First-principles data

[r²SCAN] cubic La2Te2O7 (331) (Fd-3m) (remark: perhaps lowered by a distortion): specific surface energy = 0.16 J/m^2
[r2SCAN+rVV10] Mg2ZnO3 (Pnma) (remark: with a line 84% as strong at 400 cm⁻¹): strongest IR peak position = 375 1/cm